Calculated properties

HSE06 predicts that NaSrB5O9 in P21/c has a theoretical minimum direct band gap of 7.09 eV and a theoretical fundamental gap including spin–orbit effects of 7.08 eV.
r2SCAN gives CuAu5Al4 in Immm a nearest-neighbour Cu–Al distance of 2.41 angstrom and a nearest-neighbour Au–Al distance of 2.54 angstrom.